- scandium aluminum gallium nitride (ScAl2Ga2N5) (C2): HSE06 density ρ 4.434 g/cm^3, average nearest-neighbour interatomic distance 1.936 Å, unit-cell edge length a 4.516 Å, lattice parameter b 22.65 Å, c-axis lattice parameter 4.516 Å, angle β between the conventional lattice vectors a and c 90.03 °
- zinc-blende InN: r2SCAN density ρ 6.828 g/cm^3, average nearest-neighbour interatomic distance 2.167 Å, unit-cell edge length a 5.004 Å, shortest In nearest-neighbor distance 2.167 Å [measured: density = 6.97 g/cm³ (cubic, X-ray), a = 4.98 Å (3C, 298 K)]
- intermetallic RhCo3 (P-6m2): PBEsol density ρ 10.09 g/cm^3, average nearest-neighbour interatomic distance 2.471 Å, unit-cell edge length a 2.561 Å, c-axis lattice parameter 8.108 Å, average Rh-site bond length (12 nearest neighbors) 2.570 Å
- intermetallic HfPtIn5 (P4/mmm): r2SCAN density ρ 10.17 g/cm^3, average nearest-neighbour interatomic distance 2.871 Å, unit-cell edge length a 4.631 Å, c-axis lattice parameter 7.216 Å, average Pt-site bond length (8 nearest neighbors) 2.776 Å
- C6H10BrNPbS2 (P-1): HSE06+D3 density ρ 2.872 g/cm^3, average nearest-neighbour interatomic distance 1.336 Å, unit-cell edge length a 4.486 Å, lattice parameter b 11.04 Å, c-axis lattice parameter 11.39 Å, average Br-site bond length (2 nearest neighbors) 2.981 Å
- POI3 (Pmn2_1): HSE06+D3 density ρ 3.469 g/cm^3, average nearest-neighbour interatomic distance 2.036 Å, unit-cell edge length a 11.79 Å, lattice parameter b 6.151 Å, c-axis lattice parameter 5.644 Å, avg. 1NN shell distance (I site) 2.413 Å
- potassium palladium fluoride (K2PdF6) (Fm-3m): HSE06 density ρ 3.390 g/cm^3, average nearest-neighbour interatomic distance 2.139 Å, unit-cell edge length a 8.364 Å, average K-site bond length (12 nearest neighbors) 2.963 Å
- cadmium gallium lead arsenide (CdGa2PbAs4) (I-42m): r2SCAN density ρ 6.011 g/cm^3, average nearest-neighbour interatomic distance 2.532 Å, unit-cell edge length a 5.906 Å, c-axis lattice parameter 12.02 Å, average Pb-site bond length (4 nearest neighbors) 2.702 Å
- PbLaBiZrO6 (R3): HSE06 density ρ 7.692 g/cm^3, average nearest-neighbour interatomic distance 2.175 Å, unit-cell edge length a 6.100 Å, c-axis lattice parameter 14.92 Å, average Pb-site bond length (6 nearest neighbors) 2.532 Å
- Mo2CoGe (F-43m): PBEsol density ρ 9.784 g/cm^3, average nearest-neighbour interatomic distance 2.612 Å, unit-cell edge length a 6.033 Å, average Mo-site bond length (8 nearest neighbors) 2.612 Å
- intermetallic ScPtCo2 (P4/mmm): r2SCAN density ρ 10.49 g/cm^3, average nearest-neighbour interatomic distance 2.628 Å, unit-cell edge length a 3.716 Å, c-axis lattice parameter 4.100 Å, average Co-site bond length (12 nearest neighbors) 2.721 Å
- intermetallic Rh2Al3 (P-3m1): r2SCAN density ρ 6.236 g/cm^3, average nearest-neighbour interatomic distance 2.500 Å, unit-cell edge length a 4.160 Å, c-axis lattice parameter 5.094 Å, avg. 1NN shell distance (Al site) 2.713 Å
- potassium silver carbide (KAgC2) (P4_2/mmc): HSE06 density ρ 2.705 g/cm^3, average nearest-neighbour interatomic distance 1.946 Å, unit-cell edge length a 5.255 Å, average K-site bond length (8 nearest neighbors) 3.301 Å
- Zr2SnS2Se4 (P3m1): r²SCAN+D3(BJ) density ρ 5.059 g/cm^3, average nearest-neighbour interatomic distance 2.653 Å, unit-cell edge length a 3.759 Å, c-axis lattice parameter 18.27 Å, average Sn-site bond length (6 nearest neighbors) 2.693 Å
- TaMoS2Te2 (R3m): r²SCAN+D3(BJ) density ρ 7.366 g/cm^3, average nearest-neighbour interatomic distance 2.548 Å, unit-cell edge length a 3.429 Å, c-axis lattice parameter 39.60 Å, average Ta-site bond length (6 nearest neighbors) 2.615 Å
- PbGeSi3 (Imm2): r2SCAN density ρ 5.049 g/cm^3, average nearest-neighbour interatomic distance 2.437 Å, unit-cell edge length a 4.062 Å, lattice parameter b 20.32 Å, c-axis lattice parameter 5.803 Å, average Pb-site bond length (4 nearest neighbors) 2.634 Å